Simulation summary

According to DFT-r2SCAN, the (11-20) surface of Al2O3 (space group R3m) (10.6 Å film) has an ionization energy of 6.96 eV.

At the PBE+D3(BJ) level, HfZr2VSe8 (hafnium zirconium vanadium selenide) (space group C2/m) shows a lattice constant a of 11.95 Å, a lattice constant b of 7.279 Å, a lattice constant c of 6.284 Å, a density of 6.342 g/cm³, a mean distance to the nearest neighbour of 2.594 Å and a β of the conventional cell of 90.04 °.

According to DFT-PBE, LiPSe2 (space group Cc) has a transverse speed of sound in a polycrystal of 1.914 km/s and an elastic Debye temperature of 224.9 K.

At the PW91 level, the (100) facet of Ta2CN (space group Imm2) (7.4 Å film) shows a work function of 3.92 eV.

According to PBE+D3(BJ), the (11-20) surface of SnGe (space group P63mc) (8.6 Å film, hydrogen-capped) has an electron affinity of 3.53 eV.

According to HSE06@PBE, ZnSiN2 (space group R-3m) has a calculated smallest direct gap of 4.270 eV.

According to DFT (LDA), the point defect W_Mo^{0} (site 3 of 3) in ordered W0.375Mo0.625N (space group Cm) (32-atom cell) has a density of states within about 0.4 eV of the Fermi level of 0.380 states/eV per atom.

At the PET-OMAD-S (machine-learned potential) level, the (10-10) facet of Al2InGaO6 (aluminum indium gallium oxide) (space group P-3m1) (5.4 Å film) shows a surface energy of 1.00 J/m2.